Calculated properties

| compound | case | method | remark | Bader charge of C (ground state) [e] | Bader charge of C (with the core hole, counting its charge) [e] |
|---|---|---|---|---|---|
| α-cristobalite SiO<sub>2</sub>(101) surface with 2.4 OSi(CH3)3 and 2.4 OH groups per nm² | surface C atom (bonded to 3 H, and to Si of the adsorbate; 0.8 Å below the adsorbate-free surface's top heavy atom) beside reacted SiF4 (split into CH3F3Si (with CH3 from the slab, with no bond to the surface) and F (on Si)), coverage 0.61 per nm² | r2SCAN on r2SCAN+rVV10 geometries | one of several forms of this termination; other products may be lower | -0.82 | -1.43 |